DFT-LDA gives Si on the Ga site (Si$_{Ga}$) (site 2 of 8) in Ga$_{8}$S$_{3}$Se$_{3}$Te$_{2}$ in P3m1 (sublattice concentration 1/24) (remark: doubtful) a M$_{tot}$ per cell of 0.243 μB and a largest atomic spin magnetic moment of 0.036 μB.

DFT-LDA gives Cd on the In site (Cd$_{In}$) (site 1 of 3) in indium aluminum oxide (In$_{3}$AlO$_{6}$) in R3 (sublattice concentration 1/12) a M$_{tot}$ per cell of 1 μB and a largest atomic spin magnetic moment of 0.094 μB.